DFT results

formula	space group	system	functional	remark	valence band maximum below the vacuum level [eV]
trigonal Ba₂CdZnO₂S₂ (11-20)	P3m1	8.2 Å film	r²SCAN+rVV10	-	4.59
cadmium oxide	-	(110)-oriented film, about 11 Å thick, with Mg for the outermost Cd	PBEsol	-	4.87
monoclinic ZrSeTe	P2₁/m	2D form, 1 layer	HSE06+D3(BJ)	-	5.26
SrO3	Aea2	(100) surface, 8.8 Å film	HSE06	-	5.12
orthorhombic PbSbO₂I (100)	Cmcm	8.6 Å film	BEEF-vdW	-	6.00
tetragonal Al₂PSb (110)	I-42d	6.2 Å film	HSE12	-	5.69
trigonal AlGeTe₃	P-31m	2D form, 1 layer	r²SCAN+D3(BJ)	-	5.51
monoclinic ScSb₃Se₄Te₂	Cm	2D form, 1 layer	r2SCAN	doubtful	5.81
orthorhombic Sc₂S₂Se (100)	Immm	7.4 Å film	HSE06	-	5.68
VOBr2	Immm	sheet, 1 layer	HSE06+D3(BJ)	doubtful: this k-mesh is coarse for a metal	7.19
orthorhombic Hg₂Zn₃S₅ (100)	Imm2	5.9 Å film	PBEsol	-	5.87
orthorhombic Rb₂TlBr₃ (010)	Immm	10.1 Å film	HSE06	-	6.15
tetragonal TlCdF₂Br	P4mm	2D form, 1 layer	rev-vdW-DF2	doubtful	2.99
tetragonal cadmium cyanamide (110)	I-42d	3.4 Å film	r²SCAN+D3(BJ)	-	5.57
monoclinic Pd₂SeS₃	Pc	2D form, 2 layers	rVV10	-	5.18
orthorhombic InAlS₂ (010)	Ima2	4.5 Å film	mBEEF	-	5.73